[TASK] N interstitial near the amorphous HfO2/amorphous InGaZn4O7 interface, 0.6 Å into the amorphous HfO2 from interface 2, bonded to 3 O at charge +5, bonded to 1 Hf + 1 In + 1 O + 1 Zn at charge -1 (remark: one site in one model; includes a wider rearrangement of the stack; not converged with the cell's size; its depth differs with its charge; the same calculation in HSE06 missed its lab check): E(+5/+4) − EV, with EV of amorphous InGaZn4O7 = 0.63 eV, E(+4/+3) − EV, with EV of amorphous InGaZn4O7 = 0.59 eV, E(+3/+2) − EV, with EV of amorphous InGaZn4O7 = 0.90 eV
[HISS] N on O's site near the interface of amorphous Al2O3 on amorphous InGaZn4O7, 0.3 Å into the amorphous Al2O3 from interface 1, at a site bonded to 1 Al + 1 Ga + 2 Zn (remark: one site in one model; includes a wider rearrangement of the stack; not converged with the cell's size; the same calculation in HSE06 missed its lab check): E(+4/+2) − EV, with EV of amorphous InGaZn4O7 = 1.56 eV, E(+2/+1) − EV, with EV of amorphous InGaZn4O7 = 1.86 eV